We ran r2SCAN ΔSCF on a niobium substitutional on silicon (NbSi) in β-Si3N4 [P6_3/m, #176] (charge +1, atom: N with 2 Si at 1.75 Å and 1 Nb at 1.92 Å, 1.9 Å from the defect) (remark: such values missed their lab check) and found that its ΔEB(N 1s) relative to the same site in the perfect lattice is 0.60 eV, its N 1s XPS chemical shift vs. the mean of all nitrogen sites in the defect-free crystal is 0.70 eV, its initial-state N 1s binding-energy shift with respect to the corresponding site in the pristine crystal is 1.10 eV and its final-state relaxation contribution to the N 1s BE shift from the perfect-lattice value at the same site is -0.50 eV.
When an N atom (bonded to 2 C and Si; accepting an H bond from O) of intact adsorbed SiMe2(NMe2)2 on hydroxylated monoclinic HfO2(-111), with 2.3 terminal OH and 2.3 bridging OH per nm² (coverage 0.76 per nm²) is calculated with PBEsol ΔSCF on r2SCAN+rVV10 geometries (remark: not checked against measurements), the ΔEb(N 1s) vs. N bound to 2 C and one Si in gaseous (CH3)2Si[N(CH3)2]2 is 0.12 eV.
When an N atom (bonded to 2 H and N, and to Si of the surface) of intact adsorbed N2H4 on dehydrated a-SiO2 (strained, exposed Si sites, 1.4 free OH nm⁻²) (adsorbate coverage of 0.69 per nm²) is calculated with r2SCAN ΔSCF on r2SCAN+rVV10 geometries (remark: not checked against measurements; one small patch, and a learned potential made the glass; the surface is metastable, as it has a lower form), the BE(N 1s) − BE(N 1s, N bonded to 2 H and N in N2H4 gas) is 2.49 eV, the initial-state contribution to the N 1s core-level shift relative to N bonded to 2 H and N in gas-phase N2H4 is 3.78 eV and the core-hole screening contribution to the N 1s binding energy shift with respect to N bound to 2 H and another N in gaseous N2H4 is -1.29 eV.
We ran r2SCAN ΔSCF on r2SCAN+rVV10 geometries on an N atom (bonded to 3 F, and to Ru of the surface) of intact adsorbed NF3 on Ru(0001), with a quarter layer of O in hcp hollows (2×2) (coverage 0.99 per nm²) (remark: not checked against measurements; at best metastable, as a reacted form is lower) and found that its ΔBE(N 1s) vs. N bonded to 3 F in gas-phase NF3, after adding the work function Φ of the adsorbate-free surface is -3.80 eV, its initial-state component of the N 1s XPS chemical shift with respect to N coordinated by 3 F in gaseous NF3, after addition of the adsorbate-free substrate's work function is 1.51 eV and its core-hole screening part of ΔEB(N 1s) relative to N coordinated by 3 F in NF3(g), with the adsorbate-free work function Φ added is -5.31 eV.
We ran PBEsol ΔSCF on r2SCAN+rVV10 geometries on a surface N atom (bonded to 4 Ga; 2.6 Å below the surface's top heavy atom; one of 5 alike) of GaN(0001) surface with three F atoms per four surface Ga atoms (remark: its lab check passed, but had no case like this; the slab has an unscreened polarization field; the slab's own field lowers the top's lines by roughly 0.2 eV against the substrate's) and found that its N 1s relative binding energy (substrate line set to zero) is -0.33 eV.
When an N atom (bonded to H and 2 Si, and to Zr of the surface; donating an H bond to O) of intact adsorbed SiMe3(NHSiMe3) on OH-terminated m-ZrO2(-111) (4.5 bridging OH nm⁻²) (adsorbate coverage of 0.75 per nm²) is calculated with HSE06 ΔSCF on r2SCAN+rVV10 geometries (remark: not checked against measurements; a bond of the surface opens), the core-level N 1s binding-energy shift (relative to N bonded to H and 2 Si in gaseous SiMe3(NHSiMe3)) is -0.31 eV.